## HF(ads) on clean Mo(110), coverage 0.89 per nm², intact
rev-vdW-DF2 results
remark: at best metastable, as a reacted form is lower in r2SCAN+rVV10
shortest F_ads–Mo_surf bond distance: 2.45 Å